When orthorhombic La$_{5}$As$_{4}$S in Immm is calculated with r2SCAN+rVV10, the lightness in the CIE L*a*b* color space is 63, the a* coordinate in CIELAB color space is 2, the colour coordinate b* is 2 and the C* value in CIELAB color space is 2.
We ran r2SCAN on tetragonal Nb$_{5}$Mn$_{3}$ in P4/mmm and found that its lightness in the CIE L*a*b* color space is 84, its a* coordinate in CIELAB color space is 0.00, its colour coordinate b* is 0.00 and its C* value in CIELAB color space is 0.00.